Simulation summary

According to r2SCAN+rVV10, the Nb5Si3 (101)/ZnPtF6 (01-12) interface (remark: this method failed a lab check: work of separation) has an interfacial work of separation of 3.39 J m⁻².
At the a dielectric-dependent hybrid+SOC level, SrTiO3/Ca0.5Pb0.5Hf0.5Ge0.5O3 on SrTiO3(001) shows an Ev(SrTiO3) - Ev(Ca0.5Pb0.5Hf0.5Ge0.5O3) of -0.852 eV, a calculated bandgap of SrTiO3 of 3.447 eV and a calculated bandgap of Ca0.5Pb0.5Hf0.5Ge0.5O3 of 4.424 eV.
At the DFT-r2SCAN level, crystalline Rh3Hf/amorphous Al2O3, with 7 interfacial O atoms per nm² (remark: a learned potential made the glass; this method failed its lab check) shows an effective work function of 5.387 eV.
At the DFT-r2SCAN level, Sr3Mo/amorphous ZrO2 (remark: a learned potential made the glass) shows a work function of the separated electrode of 2.763 eV.
According to dielectric-dependent PBE0, amorphous Si0.8Nd0.2O1.9 on a GaN substrate (remark: a learned potential made the glass; 4f levels left out) has a calculated gate dielectric bandgap of 7.942 eV.
According to DFT-r2SCAN, Sn_(Ge,Si) at the NiSi0.5Ge0.5(10-1)/Si0.5Ge0.5(111) interface (1.88·10¹⁴ at./cm²) (remark: an idealized interface; this method failed its lab check) has an energy change on moving the impurity from the main interface site to the Ge site in the bulk of Si0.5Ge0.5 of 0.48 eV, an energy change on moving the impurity from the main interface site to the Si site in the bulk of Si0.5Ge0.5 of 0.46 eV, an energy change on moving the dopant from the main interface site to the Si site in the sixth atomic layer on the Si0.5Ge0.5 side of 0.47 eV, a relative energy (substituting for Ge in atomic layer 3 of Si0.5Ge0.5, vs. main interface site) of 0.34 eV, a ΔE vs. main interface site (Si site, Si0.5Ge0.5 atomic layer 1) of 0.22 eV and a ΔE vs. main interface site (Si site, NiSi0.5Ge0.5 atomic layer 1) of 0.00 eV.
According to r2SCAN+rVV10 with HSE06 band edges, WO3 (001) covered by YAg (110) (remark: this method failed a lab check: a barrier's change between two metals on one substrate) has a φBn of -0.85 eV and a φBp of 2.51 eV.
At the r2SCAN with HSE06 band edges level, a NiAl contact on diamond (111) (remark: this method failed its lab check) shows a φBn of 4.22 eV and a φBp of 1.07 eV.
At the r2SCAN+rVV10 level, the V2CS2 bilayer shows a layer-breathing force constant per unit area (Kz) of 78.6 GPa/nm, an interlayer shear force constant per unit area of 24.5 GPa/nm and a vdW gap between facing atomic planes of 3.128 Å.
According to r2SCAN+rVV10, the SrTe (100)/ThCu2P2 (0001) interface has an interfacial work of separation of 0.71 J m⁻², a minimum interfacial distance of 2.67 Å and an interface dipole of -0.76 eV.
According to a dielectric-dependent hybrid+SOC, β-AlIn0.5Ga0.5O3/β-Ga2O3 on β-Ga2O3(001) has an Ec(β-Ga2O3) - Ec(β-AlIn0.5Ga0.5O3) of -0.167 eV, a calculated bandgap of β-AlIn0.5Ga0.5O3 of 5.142 eV and a calculated bandgap of β-Ga2O3 of 5.041 eV.
According to r2SCAN+rVV10 with HSE06 band edges, the RbTbSe2 (10-11)/Si (100) interface (remark: 4f levels left out) has an Ev(RbTbSe2) - Ev(Si) of -1.09 eV and an Ec(RbTbSe2) - Ec(Si) of 0.33 eV.
At the r2SCAN+rVV10 level, Fm-3m K2O(111) on Pnma InSbS3(001) shows an interfacial work of separation of 0.31 J m⁻², a minimum interfacial distance of 3.20 Å and an interface dipole of -2.10 eV.
At the r2SCAN+rVV10 level, the NbP (103)/CuSe2 (010) interface shows an interfacial work of separation of 1.01 J m⁻², a minimum interfacial distance of 2.34 Å and a ΔΦ (NbP relative to CuSe2) of -0.23 eV.
According to HSE06+SOC, the ZnTe–HgCdSe (Hg content 25%) heterointerface (substrate: ZnTe(001)) has an Ec(Hg0.25Cd0.75Se) - Ec(ZnTe) of -1.662 eV, an Ev(ZnTe) - Ev(Hg0.25Cd0.75Se) of 0.584 eV, a calculated bandgap of ZnTe of 1.989 eV and a calculated bandgap of Hg0.25Cd0.75Se of 0.912 eV.
According to r2SCAN with HSE06 band edges, largely disordered PtTi/amorphous Al2O3, with 7 interfacial O atoms per nm² (remark: a learned potential made the glass; doubtful) has a φBp of 3.851 eV.
At the r2SCAN+rVV10 level, the Tm (10-10)/WSe2 (0001) interface (remark: this method failed a lab check: work of separation) shows an interfacial work of separation of 1.23 J m⁻².
At the r2SCAN with HSE06 band edges level, a Ti contact on GaN (0001) (remark: this method failed its lab check) shows a φBn of 0.59 eV and a φBp of 2.57 eV. Experimentally, Ti on GaN has a Schottky barrier for electrons of 0.58 eV (film, 3e+17 carriers per cm³, 298 K, n-type, flat-band barrier, as-deposited Ti) and a Schottky barrier for holes of 2.3 eV (chemically cleaned, air-exposed surface, SXPS).
At the DFT-r2SCAN level, crystalline VC/amorphous ZrO2, with 4.5 interfacial O atoms per nm² (remark: a learned potential made the glass; this method failed its lab check) shows an effective work function of 3.954 eV.
At the r2SCAN+rVV10 level, monolayer MoTe2 on As(01-12) shows an unrelaxed work of adhesion of 0.360 J m⁻², a vertical separation dz at the interface of 3.488 Å, a WF of the contact of 4.483 eV and a change in E_vac after adding the 2D layer of -0.107 eV.
According to r2SCAN+rVV10, a Pt3Sn (111)/Mo-ended cubic perovskite-structured SrMoO3 (001) stack (remark: this method failed its lab check) has an interfacial work of separation of 1.91 J m⁻² and a work of adhesion Wad (at most 2γ_metal) of 1.91 J m⁻².
At the r2SCAN+rVV10 level, the triclinic HfZrO4 (001)/Rh (100) interface (remark: this method missed its lab check) shows an ion-clamped dielectric constant of the film perpendicular to its plane of 4.52.
At the DFT-r2SCAN level, amorphous La0.9Zr0.1O1.13N0.28 on a GaN substrate (remark: a learned potential made the glass) shows a density of the insulating layer of 5.841 g/cm3 and an optical dielectric constant of the insulator of 4.698.
According to DFT-r2SCAN, crystalline Zr on amorphous ZrO2 with 2 O/nm² between them (remark: a learned potential made the glass; this method failed its lab check) has an effective work function of 3.504 eV.